the reaction of Co(tmeda)Cl2* with AlCl3* to form Co(tmeda)Cl* and AlCl4* on Al/Co-terminated CoAl(110) (tmeda: tetramethylethylenediamine) was studied in harmonic transition-state theory on rev-vdW-DF2 (remark: this method missed its lab check on barriers; a bond is so stretched that an adsorbate may be little more than its pieces; the program warned about an electronic state; only an estimate, as no saddle converged; further bonds break past the saddle), where its log10 of the backward rate constant in s⁻¹ (300 °C, per site at unit coverages) equals -0.7. Within LAK on r2SCAN geometries, cubic SrTiO3 (Pm-3m) with Mo on 3.7% of the Ti sites (6.2×10²⁰ cm⁻³) (periodic array of neutral dopants, at the undoped r2SCAN lattice, site symmetry 4/mmm, no spin-orbit coupling) (remark: not checked against measurements; another form is close in energy, and other methods may prefer it) is found to have a shift of the valence band edge on doping (aligned at the host's cores) of -0.026 eV, a spectral weight kept by the valence band edge of 100 %, a share of the valence band edge on Mo of 0.0 % and a spin splitting of the valence band edge (minority minus majority) of 0.002 eV. Within LAK on r2SCAN geometries, an O atom (bonded to 3 Ga; 3.82 Å from the defect) at an O vacancy holding one H (charge -1; as H on metal; the missing O was bonded to 2 Ga and 1 Zn; nearest metals Ga at 1.3 Å, Ga at 1.7 Å, Zn at 2.1 Å, Ga at 3.0 Å and Ga at 3.5 Å) in amorphous In-Ga-Zn oxide (In:Ga:Zn = 1:4:1) (remark: such values missed their lab check; a learned potential made the glass; metals trap two of the electrons, and in HSE06 such forms are almost never as stable as charge +1) is found to have a quadrupole coupling C_Q of ¹⁷O of 6.16 MHz. Within PBEsol at r2SCAN's lattice, magnesium replacing hafnium paired with carbon replacing oxygen in hafnium dioxide (space group Pca2_1) (charge +1, at a 3-fold site of O, C1 symmetry, local vibrational mode: the 2nd highest of 2, an asymmetric O-C-O stretch) (remark: its lab check passed, but had no case like this) is found to have a harmonic wavenumber of 923 cm-1.